| Compound | Symmetry | System | Method | Remark | Result |
|---|---|---|---|---|---|
| wurtzite-phase Ga$_{0.67}$Sc$_{0.33}$N(0001) layer between two tantalum (110) contacts held at the same potential | - | 8 cation layers, ordered zigzag-chain alloy, bcc Ta electrodes lattice-matched to the film, monodomain | RPBE on r2SCAN+rVV10 geometries | the same calculation in r2SCAN+rVV10 missed its lab check; the electrode is strained by up to 6.4%; an interface reacted; rough, as the potential in the film isn't linear; includes any change in the interface's bonding | electron barrier change ΔΦ$_{n}$ upon polarization switching (away from the electrode minus toward it) 0.12 eV |
| bare Cu2O(111) | - | C atom (in C8H21N2Si; bonded to 3 H and C, and to Cu of the surface) of reacted SiH2(NHtBu)2 (split into C8H21N2Si (on Cu and O) and OH (with O from the slab, with no bond to the surface)), coverage 0.81 per nm² | r2SCAN ΔSCF on r2SCAN+rVV10 geometries | its lab check passed, but had no case like this; another termination may be more stable; the surface is metastable, as it has a lower form; includes a rearrangement of the slab; other products may be lower | E$_{B}$(C 1s) (adsorbate-free surface E$_{vac}$ = 0, calibrated to one experimental line) 290.06 eV |
| rearranged form of fluorinated monoclinic HfO2(-111), with F, then modified (O replaced by 2 F: 1.5 per nm²) | - | recoil ejection of HfF5 from the surface, kick along the outward normal to the group HfF5 as a whole with ligands that it shared with its neighbours, which has 2 Hf-O, 1 Hf-F and 5 F-Hf bonds to the surface and whose Hf lies 3.77 Å below the highest atom, 1.31 nm² cell at 0 K, one trajectory after a recoil of 13.84 eV, the departing fragment being the kicked atoms with any ligands that hung on them, less any that have broken away | r2SCAN molecular dynamics | may be off, as the trajectory didn't conserve energy well | height of the departing fragment above its starting position at 16.65 fs 0.51 Å; height of the departing fragment above its starting position at 36.7 fs 1.04 Å; height of the departing fragment above its starting position at 59.79 fs 1.56 Å; height of the departing fragment above its starting position at 86.22 fs 2.03 Å; height of the departing fragment above its starting position at 116.65 fs 2.51 Å; height of the departing fragment above its starting position at 142.63 fs 3.01 Å |
| 4H-SiC | P63mc | Ga on Si's site next to Ti on Si's site, 4H polytype, charge -1, on the Si site with 4 C at 1.89 to 1.90 Å and the Si site with 4 C at 1.88 to 1.89 Å | r2SCAN | - | Bader partial charge q on one carbon atom lying 1.2 Å from the defect center -2.28 e; mean Bader charge on 4 C atoms at 2.5 Å from the defect centre -2.56 e; Bader partial charge q on one silicon atom lying 2.7 Å from the defect center 2.79 e; mean Bader charge on 2 C atoms at 3.4 Å from the defect centre -2.56 e; Bader partial charge q on one silicon atom lying 3.5 Å from the defect center 2.77 e; mean Bader charge on 4 Si atoms at 4.1 Å from the defect centre 2.77 e |
| wurtzite AlN | P63mc | C on N's site next to Ti on Al's site, charge +1, spin 1/2, about C3v symmetry, nucleus: C with 1 Ti at 1.97 Å and 3 Al at 1.98 Å, part of the defect and with the most spin | HSE06 | - | isotropic HFCC for ¹³C 35.1 MHz; dipolar ¹³C hyperfine coupling constant T (A∥ = a$_{iso}$ + 2T) 56.8 MHz; spin-up minus spin-down electron count in the atom's Voronoi cell 0.608 electrons; net s-electron spin within the atom's projector augmented-wave sphere 0.016 electrons; site-projected net spin of p character (PAW sphere) 0.321 electrons |
| WOCl$_{4}$ + Ga(CH$_{3}$)$_{3}$ → WO(CH$_{3}$)Cl$_{3}$ + Ga(CH$_{3}$)$_{2}$Cl (gas-phase ligand exchange) | - | - | ωB97M-V//ωB97X-D3(BJ) | not checked against measurements; one step's saddle wasn't found in DFT | H(TS) − ΣH(isolated starting reactants) at 298 K for step 2 of 2 on the singlet path -5.3 kJ/mol |
| luzonite Ga3AlAs4 | P-43m | vanadium (V, which isn't a vacancy) on Ga's site, an ordered alloy | DD-RSH-CAM | this method missed its lab check | highest stable charge q 0.00 e; lowest stable charge state q -1 e |
| gas-phase protolysis Ru(acac)2(CO)2 + N2H4 → Ru(NH2NH)(acac)(CO)2 + Hacac | - | Hacac: acetylacetone (enol), acac: acetylacetonate | transition-state theory with Eckart tunneling on PW6B95-D3(BJ)//ωB97X-D3(BJ) | the same calculation in ωB97M-V missed its lab check on rates | log10 rate constant (cm3 molecule-1 s-1, 100 °C, high-P limit) -27.4; log10 rate constant (cm3 molecule-1 s-1, 200 °C, high-P limit) -24.7; log10 rate constant (cm3 molecule-1 s-1, 300 °C, high-P limit) -22.9; log10 rate constant (cm3 molecule-1 s-1, 400 °C, high-P limit) -21.6 |